DFT results

## tetragonal Zr2Pt2AlBi in I-42d, tetragonal, (110) slab, 11.2 Å thin film
hybrid DFT (HSE06) results
remark: doubtful: it includes the strain energy of another functional's geometry
surface energy γ: 1.77 J/m²

## orthorhombic Hf2Zr3Rh3 in Immm, orthorhombic, (100) slab, 8.5 Å thin film
DFT-PBEsol results
surface energy γ: 2.23 J/m²

## monoclinic Cd4HgSeTe4 in Cm, monoclinic, (010) slab, 9.1 Å thin film
Stillinger-Weber (force field) results
surface energy γ: 0.57 J/m²

## RuO2 in C2/m, (100) surface, 20.7 Å film
hybrid DFT (HSE06) results
remark: doubtful: it includes the strain energy of another functional's geometry
surface energy γ: 1.26 J/m²

## tetragonal TaGeSb in P4/nmm, tetragonal, (100) slab, 5.6 Å thin film
PET-OMAD-S (machine-learned potential) results
surface energy γ: 1.66 J/m²

## tetragonal Ba2SrGa in P4/mmm, tetragonal, (110) slab, 14.5 Å thin film
DFT-PBEsol results
surface energy γ: 0.44 J/m²

## cubic ZrCoNiZn in F-43m, cubic, (110) slab, 8.5 Å thin film
r2SCAN+rVV10 results
surface energy γ: 2.09 J/m²

## rhombohedral Cd4HgSe2Te3 in R3m, rhombohedral, (010) slab, 4.5 Å thin film
DFT-PBEsol results
surface energy γ: 0.21 J/m²